{"compound": "HfRh5", "space_group": "Cmmm", "method": "PBEsol", "electronic density of states near the Fermi level (within about 0.2 eV) [states/eV per atom]": 1.145, "VRH shear modulus G [GPa]": 133.9, "Young's modulus E in the Hill approximation [GPa]": 342.5, "Poisson's ratio (Hill)": 0.279, "longitudinal sound velocity vl (polycrystalline) [km s⁻¹]": 5.724, "polycrystalline transverse sound velocity [km s⁻¹]": 3.171}
{"compound": "Fe₂RhOsLa₄Si₈", "space_group": "Cm, monoclinic", "system": "(001) biaxial strain, ε = +1%", "method": "r2SCAN", "lattice parameter along the a axis [Å]": 8.549, "cell parameter along the b axis [Å]": 8.268, "c [Å]": 8.785, "theoretical density [g/cc]": 6.534, "⟨dNN⟩ [Å]": 2.567, "shortest Rh–neighbor distance in the first coordination shell [Å]": 2.339}
{"compound": "Sn₃GaIr₄La₂", "space_group": "P4̄m2, tetragonal", "method": "r2SCAN", "theoretical density [g/cc]": 11.50, "⟨dNN⟩ [Å]": 2.767, "lattice parameter along the a axis [Å]": 4.423, "c [Å]": 10.87, "Sn-site bond distance averaged over the first neighbor shell [Å]": 2.625}
{"compound": "MoMnTe4", "space_group": "P-3m1", "method": "rev-vdW-DF2", "E_f [eV atom⁻¹]": -0.12}
{"compound": "Ni₂PtCoSi₄", "space_group": "I4mm, tetragonal", "system": "(001) biaxial strain, ε = +1.2%", "method": "HISS", "calculated band gap [eV]": 0.00}
{"compound": "MoMnSr₂O₆", "space_group": "I4/m, tetragonal", "method": "AM05+SOC", "remark": "doubtful", "magnetic moment [μ_B/atom]": 0.19}
{"compound": "Mn₃CrMo₄", "space_group": "P4/mmm, tetragonal", "system": "(001) biaxial strain, ε = +1%", "method": "r2SCAN", "remark": "doubtful", "volume [Å^3/atom]": 14.2}
{"compound": "ZnHg₂Cd₂Se₃S₂", "space_group": "Cm, monoclinic", "system": "(100) biaxial strain, ε = +1%", "method": "HSE06", "lattice parameter along the a axis [Å]": 14.00, "cell parameter along the b axis [Å]": 4.238, "c [Å]": 10.46, "theoretical density [g/cc]": 6.160, "⟨dNN⟩ [Å]": 2.533, "shortest Hg–neighbor distance in the first coordination shell [Å]": 2.570}
{"compound": "Cu₄Ag₃Pt", "space_group": "Pmm2, orthorhombic", "system": "(100) biaxial strain, ε = +1%", "method": "PBEsol", "calculated band gap [eV]": 0.00}
{"compound": "Sn₂Sc₂O₇", "space_group": "C2/m, monoclinic", "method": "LAK", "E_f [eV atom⁻¹]": -2.71}
{"compound": "CuMnSc₂Si₄", "space_group": "Amm2, orthorhombic", "system": "(001) biaxial strain, ε = +1.2%", "method": "BEEF-vdW", "volume [Å^3/atom]": 14.8}
{"compound": "Li₂SrSiTe₄", "space_group": "I4̄2m, tetragonal", "method": "PBEsol", "volume [Å^3/atom]": 29.0}